Simulation summary

compound, space group, system, method, remark, result
Ti4BeN2, Cmcm, (130) surface, the study of adsorption in HSE06+D4 (starting from r²SCAN's structures), -, energy of adsorption of chlorine from D4-corrected HSE06 -2.96 eV
orthorhombic GaMg6Li (001) surface, Amm2, -, the study of adsorption in HSE06+D4 (starting from r²SCAN's structures), -, energy of adsorption of chlorine from D4-corrected HSE06 -2.107 eV
orthorhombic Ti4ScN6 (130) surface, Cmcm, -, the study of adsorption in HSE06+D4 (starting from r²SCAN's structures), at this coverage, energy of adsorption of chlorine from D4-corrected HSE06 -1.38 eV; difference in adsorption energies ΔE_ads(H) − ΔE_ads(Cl) from D4-corrected HSE06 0.74 eV
cubic GaMg3 (111) surface, Pm-3m, -, the study of adsorption in HSE06+D4 (starting from r²SCAN's structures), -, energy of adsorption of chlorine from D4-corrected HSE06 -2.11 eV